First-principles data

Crystal & Symmetry & Theory & Result & observed \\
\hline
monoclinic IrBr$_2$Cl$_6$ & C2/c, monoclinic & hybrid DFT (HSE06) & maximum absolute site-projected moment within Ir spheres 0.51 μ_B; maximum absolute site-projected moment within Cl spheres 0.11 μ_B & - \\
MnNiRhPt & Pmmm & DFT (r2SCAN) & local magnetic moment on Ni 0.85 μ_B; local magnetic moment on Pt 0.18 μ_B & - \\
C14H9ClN4O2 & P21 & r2SCAN+rVV10 & electron density-of-states effective mass 12 mₑ; N$_C$ (300 K) 1e+21 per cm³; energy distance from the lowest conduction band to the next 0.00 eV; effective mass of holes 4.0 mₑ; valence band DOS mass 4.1 mₑ; effective density of states in the valence band at 300 K 2.1e+20 per cm³ & - \\
orthorhombic InAgSr & Pnma, orthorhombic & DFT (r2SCAN) & real part of the dielectric function at 633 nm -5.2; imaginary permittivity ε″ at 633 nm 22 & - \\
rock-salt GaN & Fm-3m & DFT (r2SCAN) & CBM effective mass 0.24 mₑ & GaN (phase not stated): electron mass 0.2 m_e (weighted average over directions) \\
SrPd2Ga4 & Pnma & DFT (r2SCAN) & ω$_p$ 4.21 eV; root-mean-square Fermi velocity 6.56 ×10⁵ m/s; bulk resistivity × electron mean free path 19.1 ×10⁻¹⁶ Ω m²; ħω_p,min 3.02 eV; ħω_p (max) 5.57 eV; resistivity × MFP along the best axis 11.3 ×10⁻¹⁶ Ω m² & - \\
triclinic C$_{15}$H$_9$ClN$_4$O & P-1, triclinic & r2SCAN+rVV10 & atomic volume 10.8 Å3/atom & - \\
monoclinic Ag$_6$SeS$_2$ & C2/m, monoclinic & DFT (r2SCAN) & average Bader charge of Ag 0.33 e; average Bader charge of Se -0.63 e; average Bader charge of S -0.67 e & - \\